DFT results

PET-OMat-S (machine-learned potential) gives GaBP2 (P-4m2) a min. optical phonon freq. at Γ (imag. as negative) of 172.8 cm^-1, a lattice thermal conductivity at 300 K, averaged over x, y and z of 70.94 W/m·K, a κL perpendicular to c at 300 K of 78.39 W/m·K, a c-axis lattice thermal conductivity at 300 K of 56.03 W/m·K and a mean κ_lat of the monoisotopic crystal at T = 300 K of 77.31 W/m·K. r2SCAN meta-GGA gives Fe5As (#65) (remark: doubtful: it relaxed to a cell whose proportions differ from the given one's by over 8%) a magnetic moment of 2.24 μ_B/atom. DFT (PBEsol) gives CdZn4SSe4 (#160) a direction-averaged hole mass mh (harmonic mean) of 0.306 m_0, a Hill shear modulus of 25.53 GPa, a Hill Young's modulus EH of 67.53 GPa, an elastic stiffness coefficient c11 of 101.8 GPa and an elastic stiffness coefficient c12 of 44.22 GPa. PET-MAD-S 1.6 (machine-learned potential) gives AgLaY (#63) (remark: without LO-TO splitting) a highest phonon wavenumber at q = 0 (without LO–TO splitting) of 128 cm^-1. DFT (PBEsol) predicts that Rb3RhH6 (#225) (uniaxial strain ε = -1.6% along [110]) has a V/N of 15.9 Å³/atom. r²SCAN+D3(BJ) gives Bi2S2Te (#12) (uniaxial strain ε = -1.5% along [100]) (remark: without LO-TO splitting) a highest phonon wavenumber at q = 0 (without LO–TO splitting) of 247 cm^-1. r2SCAN meta-GGA gives HgAlTeI (P3m1) a ΔHf of -0.51 eV/atom. DFT (PBEsol) predicts that ZrCuGe (#189) (remark: without LO-TO splitting) has a highest phonon wavenumber at q = 0 (without LO–TO splitting) of 275 cm^-1. SevenNet-l3i5 (machine-learned potential) predicts that Li2BaTiO4 (I-42m) has a ΔHf of -2.65 eV/atom. DD-RSH-CAM predicts that La2O2Te (I4/mmm) (+2.25% uniaxial strain along [110], other dimensions held) has a calculated smallest direct gap of 3.177 eV. r2SCAN meta-GGA predicts that PbSnSeTe (#166) has a min. optical phonon freq. at Γ (imag. as negative) of -39.36 cm^-1. DFT (PBEsol) gives Ba2CaTaS6 (#12) a V/N of 24.7 Å³/atom. DSH gives SnHf2SiO8 (Immm) a calculated smallest direct gap of 5.044 eV. r2SCAN meta-GGA gives LaZr2Ir2 (#139) (at the lattice parameters of LaTa2Ir2) a DOS near EF (about ±0.2 eV) of 0.639 states/eV per atom, a polarization-averaged intraband plasma energy of 3.827 eV, an unscreened plasma energy in the basal plane of 4.094 eV, a Drude ħω_p (c-axis component) of 3.229 eV, an orientation-averaged ρλ product of 15.45 10⁻¹⁶ Ω m² and an in-plane ρλ product of 13.92 10⁻¹⁶ Ω m². MACE-MPA-0 (machine-learned potential) predicts that Ta8CoSi3 (#89) (remark: without LO-TO splitting) has a highest phonon wavenumber at q = 0 (without LO–TO splitting) of 399 cm^-1. r²SCAN+rVV10 predicts that AgCu7 (#123) has a ΔHf of 0.05 eV/atom. revTPSS gives Cd2HgS2Te (Imm2) (+3% biaxial strain in the (010) plane) a calculated smallest direct gap of 0.262 eV. r2SCAN meta-GGA gives Lu2ZrN3 (P-3m1) a ΔHf of -2.06 eV/atom. r²SCAN+D3(BJ)-ATM gives Sr2RuH6 (#225) (biaxial ε∥ = +3%, (001) plane) an ε(0) of 10.4. r2SCAN meta-GGA gives CoNi3Si8 (#221) (uniaxially strained by -2.25% along [110], zero transverse strain) a nearest-neighbor distance averaged over all atoms of 2.286 Å, a minimum distance from Si to its nearest neighbors of 2.275 Å and a longest Si–neighbour distance in the first coordination sphere of 2.314 Å. HSEsol gives SrMg2Au (#63) (remark: without LO-TO splitting) a highest phonon wavenumber at q = 0 (without LO–TO splitting) of 236 cm^-1. r2SCAN meta-GGA gives PdCuAl2 (Fm-3m) an incompressibility of 156 GPa. DFT-LDA predicts that GaAlPBi (#25) has a ΔHf of -0.12 eV/atom. GW (G0W0 from HSE06) gives NaAlGeO4 (#82) (at the lattice parameters of NaGaGeO4) a calculated E_gap of 7.63 eV.